ωB97X-D3(BJ) gives gaseous Sb(NEtMe)2(OH)⁺ (doublet, cation of: bis(ethylmethylamido)(hydroxo)antimony) a highest Hirshfeld spin population on one ethylmethylamido ligand of 0.93 and a Hirshfeld spin population on the hydroxo ligand of 0.00.